Formula & Space group & Theory & ΔE_f [eV per atom] \\
\hline
Sr4ZnCdPb4O2S12 & P-4 & HSE06 & -1.06 \\